We ran r²SCAN + spin-orbit coupling on Yb2CdSb2 (space group Cmc2_1) (remark: The undoped crystal's own electrons and holes change the coefficient by 10 μV/K or more up to 10²¹ per cm³ at 300 K, up to 10²¹ at 600 K and up to 10²¹ at 900 K, and the second set's often at heavier doping and lower temperature too. Those values, of which some even have their sign reversed, hang on the overlap, and on giving electrons and holes the same relaxation time. r2SCAN can close a real gap. HSE06 gives these bands no gap; The holes are so heavy that they may hop rather than move in bands, which the calculation assumes) and found that its intrinsic c-axis conductivity normalised by the relaxation time τ at 300 K is 9.4 ×10¹⁸ per Ω m s, its intrinsic c-axis conductivity normalised by the relaxation time τ at 600 K is 21 ×10¹⁸ per Ω m s and its intrinsic c-axis conductivity normalised by the relaxation time τ at 900 K is 37 ×10¹⁸ per Ω m s.
We ran r²SCAN + spin-orbit coupling on perovskite LiNiH3 (remark: The undoped crystal's own electrons and holes change the coefficient by 10 μV/K or more up to 10²¹ per cm³ at 300 K, up to 10²¹ at 600 K and up to 10²¹ at 900 K, and the second set's often at heavier doping and lower temperature too. Those values, of which some even have their sign reversed, hang on the overlap, and on giving electrons and holes the same relaxation time. r2SCAN can close a real gap. HSE06 gives these bands no gap) and found that its Seebeck coefficient at zero doping and 300 K with 1/τ(E) ∝ DOS(E) is -4 uV/K, its Seebeck coefficient at zero doping and 600 K with 1/τ(E) ∝ DOS(E) is -8 uV/K and its Seebeck coefficient at zero doping and 900 K with 1/τ(E) ∝ DOS(E) is -12 uV/K.
When ZnMnAl4Se8 (space group C2) is calculated with r²SCAN and HSE06, the highest longitudinal piezoelectric constant e is 0.11 C/m², the largest longitudinal piezoelectric charge coefficient is 1.7 pC/N, the max. shear d coefficient is 3.8 pC/N, the abs(dh) is 0.0 pC/N, the maximum longitudinal piezoelectric voltage coefficient g33* is 23.3 mV m/N and the largest squared electromechanical coupling coefficient for thickness vibration is 0.2 %.
We ran r²SCAN on ScCuGe (space group P-62m) and found that its Tc assuming an effective Coulomb repulsion μ* of 0.10 is 0.00 K and its Tc assuming an effective Coulomb repulsion μ* of 0.16 is 0.00 K.
We ran r²SCAN+rVV10 on Ge2SeS3 (space group Cm) and found that its phonon cutoff frequency is 441 1/cm, its highest LO phonon frequency at Γ is 441 1/cm, its mean phonon frequency is 214 1/cm, its Debye temperature θD from the average phonon frequency is 411 K, its largest frequency gap in the phonon band structure is 21 1/cm and its phonon zero-point energy EZP is 39.9 meV/atom.
We ran r²SCAN + spin-orbit coupling on negative charge carriers (e⁻) in Y(SeO3)F (space group P2_1/c) and found that its S at carrier concentration 1e+18 cm⁻³ and T = 300 K is -620 uV/K, its S at carrier concentration 1e+19 cm⁻³ and T = 300 K is -424 uV/K, its S at carrier concentration 1e+20 cm⁻³ and T = 300 K is -237 uV/K and its S at carrier concentration 1e+21 cm⁻³ and T = 300 K is -90 uV/K.
When Au2SbF8 (space group C2/m) is calculated with r²SCAN+rVV10, the centroid of the Au-projected phonon DOS is 104 1/cm, the centroid of the Sb-projected phonon DOS is 241 1/cm and the centroid of the F-projected phonon DOS is 313 1/cm.
We ran r²SCAN+rVV10 and r²SCAN on SrLaPS (space group R3m) and found that its ν of the strongest IR band is 169 1/cm, its absolute infrared intensity of the most intense band is 1100 km/mol, its ΣI_IR is 2502 km/mol and its highest infrared-active longitudinal optical mode frequency is 302 1/cm.
We ran r²SCAN on Sm2(CN2)3 (space group C2/m) (300 K) and found that its median vg (heat carriers, lowest-κ direction) is 2.0 km/s and its median heat-carrier lifetime in the least thermally conductive direction is 14 ps.
We ran HSE06 + spin-orbit coupling on positive charge carriers (holes) in sulvanite-type copper tantalum selenide and found that its S at carrier concentration 1e+18 cm⁻³ and T = 600 K is 646 uV/K, its S at carrier concentration 1e+19 cm⁻³ and T = 600 K is 449 uV/K, its S at carrier concentration 1e+20 cm⁻³ and T = 600 K is 260 uV/K and its S at carrier concentration 1e+21 cm⁻³ and T = 600 K is 107 uV/K.
When YWN3 (space group R3c) is calculated with r²SCAN, the highest infrared-active longitudinal optical mode frequency is 851 1/cm.
We ran r²SCAN on Sc6SiS5 (space group C2/m) and found that its Tc assuming an effective Coulomb repulsion μ* of 0.10 is 0.88 K and its Tc assuming an effective Coulomb repulsion μ* of 0.16 is 0.10 K.
When KLaSiSe4 (space group P2_1) (600 K) is calculated with r²SCAN+rVV10, the ω at 50% κph accumulation (100 nm grains) is 28 1/cm and the ω at 90% κph accumulation (100 nm grains) is 142 1/cm.
Experimentally, CuGaO2 (R-3m) has a density of 6.034 g/cm³ (X-ray). We ran r²SCAN on 2H-copper(I) gallium oxide (space group P6_3/mmc) and found that its formation energy relative to the convex hull is 0.0 meV/atom, its cohesive energy of the solid is 4.61 eV per atom and its calculated density is 6.30 g/cm3.
When InGaTeSe (space group P3m1) is calculated with r²SCAN+rVV10 and r²SCAN (remark: signs depend on the cell's orientation), the piezoelectric charge constant (d15) is 12.5 pC/N, the piezoelectric charge constant (d22) is 8.0 pC/N, the piezoelectric charge constant (d31) is -4.2 pC/N and the piezoelectric charge constant (d33) is 8.0 pC/N.
When negative charge carriers (e⁻) in GaAlO2 (space group R-3m) is calculated with HSE06 + spin-orbit coupling, the S at carrier concentration 1e+18 cm⁻³ and T = 600 K is 94 uV/K, the S at carrier concentration 1e+19 cm⁻³ and T = 600 K is 49 uV/K, the S at carrier concentration 1e+20 cm⁻³ and T = 600 K is -188 uV/K and the S at carrier concentration 1e+21 cm⁻³ and T = 600 K is -76 uV/K.
When Ti3GeO7 (space group P2_1/m) is calculated with r²SCAN+U, the cell volume per atom is 11.8 Å³ per atom.
When CaMg3Si4O12 (space group C2) (at 300 K) is calculated with r²SCAN, the median vg (heat carriers, lowest-κ direction) is 3.0 km/s and the median heat-carrier lifetime in the least thermally conductive direction is 6.4 ps.
We ran r²SCAN on Ca4PrO(BO3)3 (space group Cm) and found that its ν of the strongest IR band is 1250 1/cm, its absolute infrared intensity of the most intense band is 3070 km/mol, its ΣI_IR is 13521 km/mol and its highest infrared-active longitudinal optical mode frequency is 1357 1/cm.
When VB2O4 (space group C2/c) (at 300 K) is calculated with r²SCAN+U, the lattice contribution to the thermal conductivity along a within one grain of size 100 nm is 19 W/mK, the κL ∥ b (within one 100 nm grain) is 21 W/mK and the single-grain lattice thermal conductivity κl (c axis, 100 nm grain) is 27 W/mK.
When negative charge carriers (e⁻) in InGeSe (space group R-3m) is calculated with r²SCAN + spin-orbit coupling (remark: The undoped crystal's own electrons and holes change the coefficient by 10 μV/K or more up to 10¹⁸ per cm³ at 900 K, and the second set's often at heavier doping and lower temperature too. Those values hang on the gap, and on giving electrons and holes the same relaxation time. r2SCAN usually makes a gap too narrow. HSE06 gives these bands a gap of 0.72 eV), the S at carrier concentration 1e+18 cm⁻³ and T = 600 K is -244 uV/K and the S at carrier concentration 1e+19 cm⁻³ and T = 600 K is -101 uV/K.
When positive charge carriers (holes) in HfB2O5 (space group P2_1/c) is calculated with r²SCAN + spin-orbit coupling, the S at carrier concentration 1e+18 cm⁻³ and T = 300 K is 731 uV/K, the S at carrier concentration 1e+19 cm⁻³ and T = 300 K is 533 uV/K, the S at carrier concentration 1e+20 cm⁻³ and T = 300 K is 338 uV/K and the S at carrier concentration 1e+21 cm⁻³ and T = 300 K is 161 uV/K.
We ran HSE06 + spin-orbit coupling on ZnSiAsP (space group Cc) and found that its intrinsic Seebeck coefficient along the direction of highest electrical conductivity at 900 K is -88 uV/K, its Seebeck coeff. (intrinsic, 2nd most conductive direction, 900 K) is -232 uV/K and its intrinsic S at T = 900 K along the principal axis with the smallest σ is -172 uV/K.
When Cu3(TeO3)2Br2 (space group C2/m) is calculated with r²SCAN+rVV10, the dNN(Te–O) is 1.84 Å, the dNN(Cu–O) is 1.90 Å and the dNN(Cu–Br) is 2.44 Å.
We ran r²SCAN+U and HSE06 on CuNi2(PO4)2 (space group P-1) and found that its highest infrared-active longitudinal optical mode frequency is 1187 1/cm.
When holes in BaIn2O4 (space group P21/m) is calculated with r²SCAN + spin-orbit coupling, the S at carrier concentration 1e+18 cm⁻³ and T = 900 K is 882 uV/K, the S at carrier concentration 1e+19 cm⁻³ and T = 900 K is 684 uV/K, the S at carrier concentration 1e+20 cm⁻³ and T = 900 K is 486 uV/K and the S at carrier concentration 1e+21 cm⁻³ and T = 900 K is 289 uV/K.
When Cs3Ta(O2)4 (space group I-42m) is calculated with r²SCAN, the highest infrared-active longitudinal optical mode frequency is 882 1/cm.
When YGaO3 (space group C2/c) is calculated with r²SCAN, the optical permittivity ε_opt is 3.60, the ionic dielectric constant ε_ion is 8.77, the refractive index n is 1.90, the birefringence Δn is 0.067, the below-gap reflectance is 0.096 and the electronic polarizability αe is 7.38 Å³ per formula unit.
We ran r²SCAN + spin-orbit coupling on electrons in Al4SiC4 (space group P63mc) and found that its S at carrier concentration 1e+18 cm⁻³ and T = 600 K is -554 uV/K, its S at carrier concentration 1e+19 cm⁻³ and T = 600 K is -358 uV/K, its S at carrier concentration 1e+20 cm⁻³ and T = 600 K is -174 uV/K and its S at carrier concentration 1e+21 cm⁻³ and T = 600 K is -50 uV/K.
When Ca2CuAl3 (space group P6_3/mmc) is calculated with r²SCAN, the electron-phonon interaction constant λel-ph is 0.25, the partial λ of the lowest three phonon branches relative to λ_tot is 11 %, the SC transition temperature (Tc) is 0.00 K, the Tc^aniso is 0.00 K, the renormalized Sommerfeld coefficient γ0(1 + λep) is 5.9 mJ/(K² mol of formula units) and the N(EF) for both spins is 0.33 per eV per atom.
When La3BiO7 (space group Cmcm) is calculated with r²SCAN, the static εr is 32.8.
When Ce2Br5 (space group P2_1/m) is calculated with r²SCAN+U, the dNN(Ce–Br) is 3.00 Å.